DFT results

clean Cu(110), reaction MoCl5 → MoCl4* + Cl*, 1.08 nm² supercell, gas pressure 10 Pa by transition-state theory on optB88-vdW//r²SCAN+rVV10 (remark: r2SCAN+rVV10 missed its lab check on sticking probabilities; the saddle may be that of another motion) => Arrhenius parameter Ea for the rate constant from the adsorbed state at 250 °C 0.23 eV, base-10 logarithm of the unimolecular rate constant from the adsorbed state in s⁻¹ at 250 °C 10.5, log10(k_rev/s⁻¹) at 250 °C 4.8, log10 of the probability of reaction per gas-surface collision at 250 °C 0.0
amorphous HfO2 with 6.7 OH per 100 Å² of surface, reaction [C3H7O]* + Hf(NMe2)4 → NMe2* + [C3H7O]Hf(NMe2)3 (Hf(NMe2)4 = tetrakis(dimethylamido)hafnium) at a full inhibitor layer of isopropanol (bound by iPrOH + OH* → C3H7O* + H2O; 5.0 per nm²), less one molecule per cell,, 1.19 nm² supercell by optB88-vdW//r²SCAN+rVV10 (remark: not checked against measurements; an unconfirmed saddle; one patch of a glass that a learned potential made) => ETS relative to the separated reactants 1.97 eV, energy barrier with respect to the adsorbed state 2.92 eV
amorphous SiO2 with 4.1 OH per 100 Å² of surface, reaction O-[C10H23Si]* + HfCp(NMe2)3 → O-Hf(C5H5)(NMe2)2* + [C10H23Si]NMe2 (HfCp(NMe2)3 = (cyclopentadienyl)tris(dimethylamido)hafnium) at a full inhibitor layer of (dimethylamino)dimethyl(octyl)silane (bound by SiMe2(nOct)(NMe2) + H* → SiC10H23* + C2H7N; 2.8 per nm²), less one molecule per cell,, 1.45 nm² supercell, gas pressure 10 Pa by transition-state theory on r²SCAN+rVV10 (remark: not checked against measurements; one patch of a glass that a learned potential made; the reference layer relaxed to a lower form; the slab has a lower form; with estimated vibrations) => log10 of the site-normalized net reaction rate in s⁻¹ at 150 °C, with competing channels neglected -30.5, log10 of the site-normalized net reaction rate in s⁻¹ at 250 °C, with competing channels neglected -25.8, log10 of the site-normalized net reaction rate in s⁻¹ at 350 °C, with competing channels neglected -22.6
TiN (100), bare, reaction [C2H5S]* + Ru(tmm)(CO)3 → [C2H5S]Ru(tmm)(CO)2* + CO (Ru(tmm)(CO)3 = tricarbonyl(trimethylenemethane)ruthenium) at a full inhibitor layer of diethyl disulfide (bound by Et2S2 → 2 C2H5S*; 2.8 per nm²), 1.78 nm² supercell, gas pressure 10 Pa by transition-state theory on rev-vdW-DF2//r²SCAN+rVV10 (remark: not checked against measurements; a higher saddle may lie on the way; from a constrained structure, not a true saddle; with estimated vibrations) => log10 of the probability of reaction per gas-surface collision at 250 °C -28.8
Si0.5Ge0.5(100)-(2×1) with the dangling bond of each dimer atom saturated by one H, reaction Ge-H* + Si3H8 → Ge-SiH2(SiH3)* + SiH4, 1.22 nm² supercell, gas pressure 10 Pa by transition-state theory on HSE06-D3(BJ)//r²SCAN+rVV10 (remark: r2SCAN+rVV10 missed its lab check on sticking probabilities; one random arrangement of the alloy; with estimated vibrations) => base-10 logarithm of the unimolecular rate constant from the adsorbed state in s⁻¹ at 250 °C -6.6
disordered RuO2/Ru(0001) with 3.8 OH nm⁻², a stand-in for ruthenium's native oxide, reaction O-H* + Ru(EtCp)2 → O-Ru(EtCp)* + EtCpH (Ru(EtCp)2 = bis(ethylcyclopentadienyl)ruthenium) at a full inhibitor layer of pyridine (bound by pyridine → pyridine*; 1.9 per nm²), 1.57 nm² supercell, gas pressure 10 Pa by transition-state theory on rev-vdW-DF2//r²SCAN+rVV10 (remark: not checked against measurements; an unconfirmed saddle; its electronic state is in doubt; one patch of a glass that a learned potential made; the reference layer relaxed to a lower form; the separated products may be too high; with estimated vibrations) => log10 of the site-normalized net reaction rate in s⁻¹ at 150 °C, with competing channels neglected -12.0, log10 of the site-normalized net reaction rate in s⁻¹ at 250 °C, with competing channels neglected -10.1, log10 of the site-normalized net reaction rate in s⁻¹ at 350 °C, with competing channels neglected -8.7
bare tetragonal W2N(001) (β-Mo2N structure type), reaction HfCl4 → HfCl3* + Cl*, 1.46 nm² supercell, gas pressure 10 Pa by transition-state theory on rev-vdW-DF2//r²SCAN+rVV10 (remark: this method missed its lab check on sticking probabilities; a structure isn't fully relaxed; its electronic state is in doubt; the product can fall back, so it assumes a further step that takes 1 s; the slab has a lower form) => log10 of the site-normalized net reaction rate in s⁻¹ at 150 °C, with competing channels neglected -7.9, log10 of the site-normalized net reaction rate in s⁻¹ at 250 °C, with competing channels neglected -6.2, log10 of the site-normalized net reaction rate in s⁻¹ at 350 °C, with competing channels neglected -5.1, log10 of the site-normalized net reaction rate in s⁻¹ at 450 °C, with competing channels neglected -4.2
clean W(110), reaction WOCl4 → WOCl3* + Cl* at a full inhibitor layer of aniline (bound by aniline → C6H6N* + ½ H2; 2.7 per nm²), 1.48 nm² supercell, gas pressure 10 Pa by transition-state theory on rev-vdW-DF2//r²SCAN+rVV10 (remark: not checked against measurements; each molecule is taken to wait as the bound ion; from a constrained structure, not a true saddle; with estimated vibrations) => log10(k_rev/s⁻¹) at 400 °C 8.8
β-Si3N4(0001) with 6.0 OH and 6.0 NH per nm², carrying the product of O-H* + Ru(EtCp)(NC4H4) → O-Ru(EtCp)* + pyrrole, reaction Ru(EtCp)* + H2 → RuH(EtCp)* + H* (with that H on an atom that held the fragment), 1.50 nm² cell by r²SCAN+rVV10 (remark: the slab has a lower form) => H–O separation at the saddle point for the bond that forms 1.22 Å, Ru–H separation at the saddle point for the bond that forms 1.75 Å, H-H distance at the transition state, for a bond that the reaction breaks 1.11 Å, lower bound on the imaginary frequency of the transition state 1110 1/cm, zero-point correction to the activation energy measured from the separated reactants 0.08 eV
OH-terminated a-WO3 (4.1 OH/nm²) as a model for tungsten native oxide, reaction Mo(NMe2)4 → Mo(NMe2)3* + NMe2* (Mo(NMe2)4 = tetrakis(dimethylamido)molybdenum), 1.46 nm² supercell by rev-vdW-DF2//r²SCAN+rVV10 (remark: not checked against measurements; one patch of a glass that a learned potential made) => reaction energy to the adsorbed products, relative to the separated reactants -1.85 eV
amorphous Al2O3 with 7.2 OH per 100 Å² of surface, reaction Mo(CO)6 → Mo(CO)5* + CO at a full inhibitor layer of trimethoxy(phenyl)silane (bound by SiPh(OMe)3 + H* → SiC8H11O2* + CH4O; 1.8 per nm²), 1.11 nm² supercell by ωB97M-V//r²SCAN+rVV10 (remark: not checked against measurements; one patch of a glass that a learned potential made; the slab has a lower form) => ETS relative to the separated reactants 1.11 eV, energy barrier with respect to the adsorbed state 1.83 eV, reaction energy to the adsorbed products, relative to the separated reactants 1.03 eV, ΔEr for non-interacting reactants going to non-interacting products 0.62 eV
clean Ru(0001), hydridodimethylaluminium adsorbed, 1.01 nm² supercell by r²SCAN+rVV10 => change in the cell's dipole moment on adsorption (positive if its positive end points outward) 0.45 e Å, ΔWF upon adsorption -0.84 eV, adsorption-energy ZPE correction 0.01 eV, entropy change on adsorption (harmonic approximation, 250 °C, 1 bar) -202 J/(mol K)